DFT results

When IrP3O9 in P-1, #2 is calculated with r²SCAN+rVV10, the net magnetization is 0.00 μ_B/atom.
When Er5Al in P-62m, #189 is calculated with r²SCAN+rVV10 (remark: 4f moments left out; the magnetic order is undecided), the net magnetization is 0.11 μ_B/atom.
We ran rev-vdW-DF2 on LaCF in C2/m, #12 and found that its net magnetization is 0.00 μ_B/atom.
We ran r2SCAN on MgIrZn2 in Cmcm and found that its net magnetization is 0.00 μ_B/atom.
We ran HSE06+D3 on La5O2NS4 in P2_1/m, #11 and found that its net magnetization is 0.00 μ_B/atom.
We ran r2SCAN on Y2CrO6 in I-42m, #121 and found that its net magnetization is 0.00 μ_B/atom.
When BaY2O2 in I4/mmm, #139 is calculated with r2SCAN (remark: the magnetic order is undecided), the net magnetization is 0.02 μ_B/atom.
When Ca3LaTe4 in Pm-3m, #221 is calculated with r2SCAN, the net magnetization is 0.00 μ_B/atom.
When AlGeTe3 in R-3, #148 is calculated with r²SCAN+rVV10, the net magnetization is 0.00 μ_B/atom.
When orthorhombic GdVO3 is calculated with r²SCAN+U, the net magnetization is 1.00 μ_B/atom.
When MgCd2Se2S in Cmc2_1, #36 is calculated with HSE06, the net magnetization is 0.00 μ_B/atom.
When SiPN3 in Cc is calculated with r2SCAN, the net magnetization is 0.00 μ_B/atom.
When SrY2Se4 in Pnma, #62 is calculated with r²SCAN+rVV10, the net magnetization is 0.00 μ_B/atom.
When TcRu3 in P63/mmc is calculated with r2SCAN, the net magnetization is 0.00 μ_B/atom.
When Mg2Ni2Ta2O9 in P-3c1 is calculated with r²SCAN+U, the net magnetization is 0.00 μ_B/atom.
We ran r²SCAN+rVV10 on Cs2Pt3Se4 in Fmmm, #69 and found that its net magnetization is 0.00 μ_B/atom.